First-principles data

HSE06 gives an Ag monovacancy in orthorhombic Ag2GeS3 in Cmc2_1 an acceptor ionization energy (-/0) of 0.12 eV and an E_c − ε(-/0) of 1.52 eV.